| Formula | Space group | Case | Functional | Result |
|---|---|---|---|---|
| tetragonal ordered Mg0.25Zn0.75Pd | P4/mmm, tetragonal | - | PBEsol | incompressibility 149 GPa |
| C12H18Cd2Cl4N6S2 | P-1 | - | LDA | calculated E_gap 2.92 eV |
| Co3GeSi | Cmcm | -1.6% biaxial strain in the (001) plane | PET-OMat-S (machine-learned potential) | energy difference ΔE with respect to the unstrained lattice 5.787 meV per atom; mean in-plane stress (negative in compression) -4.934 GPa |
| Ag10AlCd | C2/m | - | LAK | electronic density of states near the Fermi level (within about 0.4 eV) 0.262 states/eV per atom |